A N–Zr defect pair (NO–ZrGa) in β-Ga2O3 (C2/m) (charge 0, on the O site with 4 Ga at 1.87 to 2.07 Å and the Ga site with 6 O at 1.94 to 2.07 Å, atom: Zr with 5 O at 2.02 to 2.23 Å and 1 N at 2.11 Å, part of the defect) was studied in PBEsol ΔSCF on r2SCAN geometries (remark: such values missed their lab check, which had only other elements), where its core-level Zr 3d binding-energy shift (relative to Zr on Ga's site at charge +1) equals -0.84 eV. Within B2GP-PLYP-D3(BJ)//ωB97X-D3(BJ), the gas-phase dissociation PtHMe(cod) → PtH(cod) + CH3 (cod: 1,5-cyclooctadiene) (remark: not checked against measurements) is found to have a bond dissociation energy at 0 K of 3.11 eV. Within r2SCAN+rVV10 on rescaled r2SCAN geometries, H trapped at a vacancy of Nb in NbSi2 (P6222) (H next to 2 Si and 1 Nb, including the vacancy's formation, H taken from H2 gas, removed Nb referred to the pure element) (remark: not checked against measurements) is found to have a solution energy (without zero-point energy) of 4.31 eV and a solution energy (with zero-point energy from r2SCAN) of 4.35 eV. Interstitial O next to a vacancy of Y in YSi (Cmcm) (in a hole beside the vacant site) was studied in DFT-r2SCAN (remark: probably only metastable against splitting into two defects), where its relaxation volume (192-site supercell) equals 5.0 Å³, its distance from the defect atom to the nearest Y atom equals 2.14 Å, its distance from the O defect atom to the center of the vacant site equals 2.52 Å and its Bader charge of the O defect atom equals -1.36 e. TiO2 (anatase, 16 f.u.) with P on 1 of the Ti sites and N on 1 of the O sites (lowest in energy of the arrangements tried, cell shape and volume relaxed, space group P1) was studied in r2SCAN+rVV10 (remark: not checked against measurements), where its share of O in the valence band edge equals 0.60, its share of N in the valence band edge equals 0.33, its share of Ti in the valence band edge equals 0.08 and its share of Ti in the conduction band edge equals 0.97. a 2-atom In cluster on bare cubic TaN(100), distorted (lowest form found, unreacted with the surface) was studied in RPBE (remark: the same calculation in r2SCAN+rVV10 missed its lab check; a soft, vacancy-free slab, unlike the real crystal), where its binding energy per atom against isolated adatoms (positive if bound) equals 0.20 eV, its energy to detach one atom as an isolated adatom equals 0.39 eV and its binding energy per atom against free atoms (positive if bound) equals 1.84 eV. Within RPBE on rescaled r2SCAN geometries, a freestanding 1.36-nm-diameter nanowire oriented along the [010] direction of TiSi (Pnma) (periodic Ti18Si18 cell of 36 atoms, current parallel to the wire, at 300 K) (remark: not checked against measurements; functionals differ widely on its moments) is found to have a ballistic conductance (Fermi level shifted by -0.2 eV) of 6.02 G₀, a ballistic conductance (Fermi level shifted by -0.1 eV) of 5.06 G₀, a ballistic conductance (Fermi level shifted by +0.1 eV) of 3.12 G₀ and a ballistic conductance (Fermi level shifted by +0.2 eV) of 3.71 G₀. Within r2SCAN+rVV10, the etch reaction ZnF2(s) + CF3COOH(g) → ZnF(CF3COO)(g) + HF(g) of bulk solid phase of ZnF2 (P42/mnm) is found to have an overall reaction energy per atom removed of 2.72 eV. The reaction GeCl4(g) → GeCl3* + Cl* (dissociative adsorption; GeCl3 goes to the Ge atom and Cl to the Sn atom) at the two atoms of one dimer (bare Ge and bare Sn) on H/Ge(001)-(2×1), H-covered everywhere but the reaction site (surface cell area 2.56 nm²) was studied in r2SCAN+rVV10 (remark: the saddle covers only part of the step), where its zero-point correction to the activation barrier (from the adsorbed state) equals -0.03 eV and its zero-point correction to the transition-state energy (relative to the separated reactants) equals -0.02 eV. An O atom (bonded to 1 In, 1 Ga and 1 Zn; 2.93 Å from the defect) at an O vacancy holding one H (charge +1; as H on metal; the missing O was bonded to 3 In; nearest metals In at 2.1 Å, In at 2.3 Å, In at 2.5 Å, Zn at 3.4 Å and In at 3.5 Å) in amorphous indium gallium zinc oxide with an atomic ratio of In:Ga:Zn = 5:1:6 was studied in LAK on r2SCAN geometries (remark: such values missed their lab check; a learned potential made the glass), where its quadrupole coupling C_Q of ¹⁷O equals 3.62 MHz. A Zn atom (bonded to 4 O at 1.95 to 2.14 Å) in amorphous In-Zn oxide (In:Zn = 2:1) (defect-free, quenched sample 7) was studied in LAK on r2SCAN geometries (remark: such values missed their lab check; a learned potential made the glass), where its quadrupole coupling C_Q of ⁶⁷Zn equals 33.5 MHz. A surface W atom (bonded to H and 10 W, and to Si of the adsorbate; level with the adsorbate-free surface's top heavy atom; one of 3 alike) beside the adsorbed product of the step SiH3* → SiH2* + H* (earlier: SiH4 dissociates at its bond to H) on adsorbate-free W(110) (coverage = 0.88/nm2) was studied in PBEsol ΔSCF on r2SCAN+rVV10 geometries (remark: its lab check passed, but had no case like this; the product may have lower forms), where its core-level W 4f7/2 binding energy (from the Fermi level, calibrated to one measured line) equals 31.17 eV and its core-level W 4f7/2 binding-energy shift (relative to the substrate's own line) equals -0.23 eV. Within rev-vdW-DF2 on r2SCAN+rVV10 geometries, the reaction Si-H + CH3OH → Si-OCH3 + H2 of one molecule with one Si-H bond in hydrogenated amorphous silicon carbide (SiC:H) with 42% H (modelled as Si40C44H60) (mean over 3 typical bonds) (remark: the same calculation in r2SCAN+rVV10 missed its lab check on reaction energies; the glass is a bond-switching model) is found to have a reaction energy (from the free gas and the empty glass, with the by-product removed to the gas, negative if favourable) of 0.06 eV. The band of the C-C stretch of CH bonded to two C and Pt (mixed with the bend of CH bonded to two C and Pt; the 3rd highest in wavenumber of 4 such; one mode per cell) at the reacting site after the step Pt(MeCp)Me3 → C9H15Pt* + H* (Pt(MeCp)Me3 dissociates at a C-H bond of the ring's methyl) on Ru(0001) + 1/4 ML O (hcp hollows, 2×2) (1.0 nm² supercell) was studied in rev-vdW-DF2 (remark: the product may have lower forms), where its mean length of the stretching bonds equals 1.460 Å. H2* dissociation to 2 H* on the Rh(211) surface covered with 2.2 EtCp per nm² (1.78 nm² surface supercell) was studied in optB88-vdW//rev-vdW-DF2 (remark: the same calculation in rev-vdW-DF2 missed its lab check on clean surfaces' barriers; it may split as it lands; the layer rearranges into a higher form than its reference, and a lower one may exist; the search may have missed a lower arrangement of the layer), where its activation barrier from the adsorbed reactant equals 0.11 eV. Within DFT-r2SCAN, a Sn–vacancy defect pair (SnGa–VGa) in wurtzite GaN (most stable configuration of each charge state) (remark: not checked against measurements) is found to have a relaxation volume (charge -1, Fermi level at the valence band top) of 7.7 Å³, a relaxation volume (charge -1, Fermi level at the conduction band bottom) of 1.9 Å³, a slope of the formation energy with tensile biaxial strain in the (001) plane (charge -1, Fermi level at the valence band top) of -144 meV/%, a slope of the formation energy with tensile strain under uniaxial stress along [100] (charge -1, Fermi level at the valence band top, minimum over orientations) of -69 meV/% and a slope of the formation energy with tensile strain under uniaxial stress along [100] (charge -1, Fermi level at the valence band top, maximum over orientations) of -31 meV/%. Sb_i in amorphous Ru50Ta50 (relaxed from the largest voids, site-averaged) was studied in RPBE on r2SCAN geometries (remark: not checked against measurements; a learned potential made the glass), where its solution energy (against bulk Sb) equals 0.54 eV and its solution energy at the easiest hop's saddle (against bulk Sb) equals 2.04 eV. An O atom (bonded to 2 Ga and 1 Zn; 3.19 Å from the defect) at an O vacancy (charge +2; the missing O was bonded to 2 Ga and 1 Zn; nearest metals Ga at 2.1 Å, Zn at 2.6 Å, Zn at 3.0 Å, Ga at 3.3 Å and Zn at 3.4 Å) in non-crystalline Ga-Zn oxide of metal composition Ga:Zn = 1:5 was studied in DFT-r2SCAN (remark: such values missed their lab check; a learned potential made the glass), where its quadrupole coupling C_Q of ¹⁷O equals -4.65 MHz and its field-gradient asymmetry η equals 0.88. Within HSE06 on r2SCAN geometries, an O atom (bonded to 3 In and 1 Zn; 2.86 Å from the defect) at an O vacancy (charge 0; the missing O was bonded to 1 In, 1 Ga and 1 Zn; nearest metals In at 1.8 Å, Ga at 2.5 Å, Zn at 2.6 Å, Zn at 2.7 Å and In at 3.3 Å) in amorphous indium gallium zinc oxide with an atomic ratio of In:Ga:Zn = 3:2:1 (remark: such values missed their lab check; a learned potential made the glass; it may ionize in a larger cell) is found to have a quadrupole coupling C_Q of ¹⁷O of 3.32 MHz. A Be–Cl defect pair (BeSi–ClC) in 4H-SiC (hexagonal C site plus cubic (k) Si site, M(q = 0) = 1 μ_B, M(q = -1) = 0 μ_B) was studied in HSE06 + one-dimensional multiphonon theory (remark: depends on the cell's size; such values missed their lab check badly, and real capture can be far faster), where its direct multiphonon capture cross-section at 300 K (electron capture at charge 0) equals 1.5e-14 cm², its direct multiphonon capture cross-section at 150 K (electron capture at charge 0) equals 2.2e-14 cm², its direct multiphonon capture cross-section at 450 K (electron capture at charge 0) equals 1.1e-14 cm², its direct multiphonon capture coefficient at 300 K (electron capture at charge 0) equals 2.9e-07 cm³/s and its activation energy of the capture cross-section near 300 K (electron capture at charge 0) equals -0.02 eV. Within DFT-r2SCAN, an O atom (bonded to 2 In and 1 Ga; 3.85 Å from the defect) at an O vacancy (charge +2; the missing O was bonded to 2 Ga and 1 Zn; nearest metals Zn at 2.0 Å, Ga at 2.4 Å, Ga at 3.0 Å, Zn at 3.5 Å and In at 3.6 Å) in amorphous In-Ga-Zn oxide (In:Ga:Zn = 1:4:1) (remark: not checked against measurements; a learned potential made the glass; without the cell's charged background, about 0.2 eV higher per unit of positive charge; with the core hole its sign may differ) is found to have an initial-state O 1s binding-energy shift (relative to its element's mean in the defect-free film) of 0.00 eV and an initial-state O 1s binding-energy shift (relative to the same atom without the defect) of -0.24 eV. Within r2SCAN on HSE06 geometries, a C–Mg defect pair (CB–MgB) in h-BN (P63/mmc) (at the measured lattice, charge +1, spin 1/2, about C1 symmetry, nucleus: N with 2 B at 1.42 to 1.43 Å and 1 Mg at 1.97 Å, with the most spin) (remark: in a test radical the isotropic part was over 25% off the all-electron value) is found to have an isotropic ¹⁴N hyperfine coupling a of 53.6 MHz and an axial ¹⁴N hyperfine coupling b (A∥ = a + 2b) of 27.3 MHz. Within B3LYP-D4/C-PCM with no outer waters, the WO3(C2H4NO2)2²⁻ ion in water solution (distorted octahedral, singlet, ligand bound by 2 amine N and 1 carboxyl O; ligand, in any protonation state: glycinate) is found to have a highest harmonic wavenumber of 3544 cm-1. the aqueous cleavage of the Ge-H bond of GeH(SiH3)2-H (a cluster model of SiGe) by NH2O⁻ (3 further explicit waters, etchant at 1 mol/L, direct path with no adduct) was studied in r2SCAN-D4/SMD//B3LYP-D4 (remark: this method missed its lab check; the change with temperature is unreliable; ωB97M-V's barriers for Ge and SiGe are far above those from measured etch rates), where its log10 of the Eyring rate per bond in s⁻¹ (80 °C, 1 mol/L of etchant) equals -5.2. A C atom (bonded to O and 2 C, and to Mo of the surface; one of 2 alike) of intact adsorbed 2,2,6,6-tetramethyl-3,5-heptanedione (enol) on adsorbate-free Mo(110) (coverage = 0.65/nm2) was studied in PBEsol ΔSCF on r2SCAN+rVV10 geometries (remark: not checked against measurements), where its core-level C 1s binding-energy shift (relative to C bonded to O and 2 C in gaseous Hthd, a mean over 2 such atoms, after adding the adsorbate-free surface's work function) equals -2.21 eV. Within DFT-r2SCAN, a Ga atom (bonded to 4 O; 3.73 Å from the defect) at an O vacancy (charge 0; the missing O was bonded to 2 In and 2 Zn; nearest metals In at 1.6 Å, Zn at 1.8 Å, In at 2.3 Å, Zn at 2.5 Å and Zn at 3.4 Å) in amorphous indium gallium zinc oxide with an atomic ratio of In:Ga:Zn = 2:1:3 (remark: such values missed their lab check; a learned potential made the glass) is found to have a quadrupole coupling C_Q of ⁷¹Ga of -8.8 MHz and a field-gradient asymmetry η of 0.53. A Cr-on-Si substitution (CrSi) in zinc-blende Si0.5Ge0.5 (an ordered alloy, charge 0, spin 1, about Td symmetry, nucleus: Ge with 3 Si at 2.39 Å and 1 Cr at 2.48 Å, 2.48 Å from the atom with the most spin, mean of 4 alike) was studied in DD-PBE0 on HSE06 geometries (remark: may be spin-contaminated), where its net spin on the atom (in its Voronoi cell) equals -0.137 electrons. Within LAK on r2SCAN geometries, a Ga atom (neighbours O at 1.82, 1.87, 1.94 and 1.97 Å; nearest metal Ga at 2.84 Å; 1.64 Å from the defect) at an O vacancy with one H 2.3 Å away (charge 0; as H on metal; the missing O was bonded to 3 Ga; the metals nearest to the vacant site are Ga at 1.6 Å, Ga at 1.7 Å, Ga at 1.9 Å, Zn at 3.2 Å and Ga at 3.3 Å) in amorphous Ga-Zn oxide (Ga:Zn = 5:1) (remark: not checked against measurements; a learned potential made the glass; the isotropic part lacks core polarization; this form is never the stable one in HSE06) is found to have an isotropic ⁶⁹Ga hyperfine coupling of 651 MHz, a principal ⁶⁹Ga hyperfine value (smallest in size) of 619 MHz, a principal ⁶⁹Ga hyperfine value (middle in size) of 620 MHz and a principal ⁶⁹Ga hyperfine value (largest in size) of 714 MHz. An O atom (bonded to 2 In and 1 Zn; 3.68 Å from the defect) at interstitial H (charge +1; as a hydroxyl; nearest metals In at 2.6 Å, In at 2.7 Å, In at 2.7 Å, In at 3.0 Å and In at 3.1 Å) in amorphous indium gallium zinc oxide with an atomic ratio of In:Ga:Zn = 4:1:1 was studied in HSE06 on r2SCAN geometries (remark: such values missed their lab check; a learned potential made the glass; the sign means little, as η is near 1), where its quadrupole coupling C_Q of ¹⁷O equals 5.27 MHz. A Sn–Cu defect pair (Sn_{Hf}–Cu_{i}) in monoclinic HfO2 (charge +2, spin 1/2, about C1 symmetry, nucleus: Hf with 7 O at 2.04 to 2.23 Å and 1 Cu at 2.56 Å, 2.56 Å from the atom with the most spin) was studied in DFT-HSE06 (remark: hardly checked against measurements for such a metal; the isotropic part lacks core polarization), where its isotropic ¹⁷⁷Hf hyperfine coupling a equals -5.40 MHz and its axial ¹⁷⁷Hf hyperfine coupling b (A∥ = a + 2b) equals -0.31 MHz. An ordered monolayer of the silanetriol C18H40O3Si (O-H* + R-Si(OH)3 → O-Si(OH)2R* + H2O, R = octadecyl) on hydroxylated rutile SnO2(110), with 4.7 terminal OH and 4.7 bridging OH per nm² (grafting density 3.11 molecules/nm², 2 per simulation cell) was studied in r2SCAN+rVV10 on rev-vdW-DF2 geometries (remark: not checked against measurements; sensitive to the slab's thickness; the silanes aren't cross-linked), where its reaction energy per molecule (from the uncoated surface and the gas, negative if favourable) equals -1.97 eV. Within DFT-r2SCAN, Sc diffusion by exchange with a vacancy in NbAl3 (I4/mmm) (substitutional on the Al site, paired with an Al vacancy, chemical potentials limited by the elemental phases or spontaneous vacancy formation, competing compounds neglected) (remark: this method missed its lab check; diffusion in real samples may be far faster) is found to have an activation energy of diffusion with equilibrium vacancies (Nb-rich) of 3.12 eV and an activation energy of diffusion with equilibrium vacancies (Al-rich) of 3.76 eV.